Simulation summary

formula & symmetry & theory & formation energy [eV/atom] \\
\hline
monoclinic K₂TbErTe₄ & P2/m & r2SCAN+rVV10 & -1.65 \\